Computed values

hybrid DFT (HSE06) run on stibiocolumbite (NbSbO4) finished: calculated least direct gap = 3.74 eV; vs experiment: band gap 3.12 eV (powder)
DFT (r2SCAN) run on NaKS in Pnma finished: volume = 24.9 Å³ per atom
r2SCAN+U run on Bi2MoO6 in Pca21 finished: density = 8.07 g/cm³, energy above competing phases = -20 meV/atom; vs experiment: density 8.26 g/cm³ (γ, koechlinite, pycnometry)
DFT (r2SCAN) run on ScMgLiTeSe2 in R3m finished: formation energy = -1.53 eV per atom
the Bethe-Salpeter equation for an X-ray absorption spectrum (on r2SCAN's bands) run on LiRb3Br4 in C2/m finished: cross-section at the first peak of the Li K edge by the Bethe-Salpeter equation = 9.90 Mb
r2SCAN+U run on CuErO2 in P63/mmc finished: volume = 14.8 Å³ per atom
DFT (r2SCAN) run on SnInCo3Hf2 in R3m finished: volume = 16.7 Å³ per atom
r2SCAN+rVV10 run on HgMgSb4 in F222, (311) surface plane finished: surface energy = 0.46 J/m²